Within HSE06, the Cu$_{\mathrm{i}}$–Zn$_{\mathrm{Si}}$ complex in diamond cubic Si in Fd-3m, No. 227 (charge 0, spin 1/2, about Cs symmetry, nucleus: Si with 4 Si at 2.35 to 2.36 Å, 3.86 Å from the atom with the most spin, mean of 2 alike) (remark: the isotropic part lacks core polarization) is found to have a principal ²⁹Si hyperfine value (smallest in size) of -6.04 MHz, a principal ²⁹Si hyperfine value (middle in size) of -6.15 MHz and a principal ²⁹Si hyperfine value (largest in size) of -17.6 MHz.